## orthorhombic Li2Mo7N16NbV4 (#38)
r²SCAN results
atomic volume: 9.7 Å3/atom

## monoclinic Fe4GaMnO24Sc2Y8 (#14)
r²SCAN results
altermagnetic (AM) stabilisation energy ΔE = min(E_non-AM) − min(EAM): -4.3 meV per magnetic atom

## monoclinic Cu7O6Pd (#12)
r2SCAN+U results
G-modulus: 21 GPa
tensile modulus: 60 GPa

## orthorhombic BFMgO2 (#61)
G0W0@r2SCAN, before the exciton results
theoretical G0W0 band gap without excitonic effects: 10.78 eV

## tetragonal MnNTi (#123)
r²SCAN results
magnetic moment per atom: 0.00 μB/atom

## monoclinic O12ReTi5 (#13)
r2SCAN+U results
atomic volume: 11.7 Å3/atom

## orthorhombic Pt2Se6SnV (#31)
r2SCAN+rVV10 results
ΔHf: -0.56 eV atom⁻¹

## cubic CoFeGeMn (#216)
r²SCAN results
ΔHf: -0.08 eV atom⁻¹